DFT results

r2SCAN+rVV10 gives a Ga substitutional on Ge in ordered PdGe$_{0.5}$Si$_{0.5}$ in P4mm, tetragonal (site fraction 1/8) a density of electronic states g(E) within roughly 0.4 eV on either side of the Fermi level of 0.196 states/eV per atom.